compound & symmetry & case & method & remark & result \\
\hline
Co$_{5}$Fe$_{9}$Mn$_{2}$ & #123 & Ni$_\text{Co}$ (site 3 of 3), on 1 of 10 sublattice sites & DFT (PBEsol) & - & substitution energy 0.31 eV \\
(100)-oriented Ta$_{2}$HfN surface & #129 & 9.8 Å thick layer & HSE06 hybrid DFT & doubtful: it includes the strain energy of another functional's geometry & surface energy 2.66 J/m2 \\
TaTiGe & #157 & V$_\text{Ta}^{×}$, 27-atom simulation cell, with respect to the elemental phases & PET-OMAD-S (machine-learned potential) & - & formation energy 2.67 eV \\
AlCo$_{2}$Ir & - & film, in (110) orientation,, thickness of about 7 Å, with substitution of the outermost Al by Ag & DFT (PBEsol) & - & density of states within about 0.2 eV of the Fermi level 1.318 states/eV per atom; spin polarisation near the Fermi level -23.71 %; largest spin moment on one atom 1.257 μB \\
Nb2W2Ge3Si5 & Pmm2 & neutral Nb vacancy (next to 2 Ge and 8 Si), 24-atom cell & r2SCAN meta-GGA & - & density of states within about 0.4 eV of the Fermi level 0.283 states/eV per atom \\
LaIrO4 & P21/c & Ru substituting for Ir, 1 in 4 & r2SCAN meta-GGA & - & net spin moment of the cell 4.994 μB; largest spin moment on one atom 1.527 μB \\
PdTl$_{2}$ClBr$_{3}$ & #38 & V$_\text{Tl}^{×}$, 28-atom simulation cell, with respect to the elemental phases & HSE06 hybrid DFT & doubtful: it includes the strain energy of another functional's geometry & formation energy 2.78 eV \\
AlNiIrZr & #216 & Cd$_\text{Al}$, on 1 of 8 sublattice sites & r2SCAN meta-GGA & - & substitution energy 1.41 eV \\
Nb$_{4}$GeC$_{2}$Sb & #187 & V$_\text{Nb}^{×}$ (site 1 of 2), 32-atom simulation cell, with respect to the elemental phases & DFT (PBEsol) & doubtful & formation energy 2.69 eV \\
(001)-oriented HgKS surface & #12 & 7.1 Å thick layer & optB88-vdW & - & ionization potential 3.37 eV \\
ordered In$_{0.5}$Ga$_{0.5}$S$_{0.5}$Te$_{0.5}$ & - & 2D slab & r2SCAN meta-GGA & doubtful & ionization potential 5.32 eV \\
wurtz-kesterite SnCoLi$_{2}$S$_{4}$ & - & Fe$_\text{Co}$, on 1 of 4 sublattice sites & DFT (PBEsol) & - & substitution energy -0.24 eV \\
IrTaO$_{4}$ & #12 & - & MACE-MPA-0 (machine-learned potential) & - & formation energy -1.87 eV/atom \\
AlMoTi$_{2}$C$_{2}$ & #186 & - & HSE12 & - & density of states within about 0.4 eV of the Fermi level 0.233 states/eV per atom \\
Sc8Te3Se & Amm2 & - & r2SCAN meta-GGA & - & density 5.193 g/cm³; mean distance to the nearest neighbour 2.880 Å; lattice constant a 5.738 Å; lattice constant b 5.738 Å; lattice constant c 15.95 Å; mean distance from Te to its 9 nearest neighbours 2.973 Å \\
(100)-oriented Sr$_{4}$Sb$_{2}$N surface & #139 & 12.6 Å thick layer & DFT (PBEsol) & - & density of states within about 0.2 eV of the Fermi level 0.726 states/eV per atom \\